Li$_2$Sn(OH)$_6$·2H$_2$O (P2$_1$/c) was studied in r2SCAN+rVV10, where its E$_f$ equals -1.40 eV atom⁻¹.

Na$_2$PdS$_2$ (Cmc2$_1$) was studied in DFT-r2SCAN, where its ρ equals 3.63 g/cm³, its E$_{hull}$ (compound itself excluded from the hull) equals -25 meV atom⁻¹ and its cohesive energy (E$_{coh}$) equals 3.43 eV atom⁻¹.